First-principles data

holmium dititanate pyrochlore was studied in r2SCAN+U, where its shear modulus equals 114 GPa and its Young's modulus equals 289 GPa.
Within r2SCAN, Ni3Os2Al6 (Immm) is found to have a shear modulus of 106 GPa and a Young's modulus of 265 GPa.
Within r2SCAN, rhombohedral Ba4Pt3CuAlSi3 (R3, No. 146) is found to have a shear modulus of 28 GPa and a Young's modulus of 73 GPa.
orthorhombic GdAl (Pbcm, No. 57) was studied in r2SCAN, where its shear modulus equals 42 GPa and its Young's modulus equals 103 GPa.
cubic Er2OsPt (Fm-3m, No. 225) was studied in r2SCAN, where its shear modulus equals 51 GPa and its Young's modulus equals 137 GPa.
Ba2YO3 (P4/nmm) was studied in r2SCAN+rVV10, where its shear modulus equals 25 GPa and its Young's modulus equals 64 GPa.
Within r2SCAN, rhombohedral HfNb2C2 (R-3m, No. 166) is found to have a shear modulus of 141 GPa and a Young's modulus of 353 GPa.
rhombohedral NiAlCrGeO6 (R3, No. 146) was studied in r2SCAN+U, where its shear modulus equals 124 GPa and its Young's modulus equals 316 GPa.
tetragonal Cs2Al4Sb3Te2I (P-4m2, No. 115) was studied in r2SCAN+rVV10, where its shear modulus equals 20 GPa and its Young's modulus equals 50 GPa.
Within r2SCAN+rVV10, monoclinic Rb6AlSb3 (P21/m, No. 11) is found to have a shear modulus of 8 GPa and a Young's modulus of 21 GPa.
AgSbTeO6 (P312) was studied in r2SCAN, where its shear modulus equals 28 GPa and its Young's modulus equals 77 GPa.
Within r2SCAN+rVV10, orthorhombic BeAl2SiO6 (Pnma, No. 62) is found to have a shear modulus of 174 GPa and a Young's modulus of 426 GPa.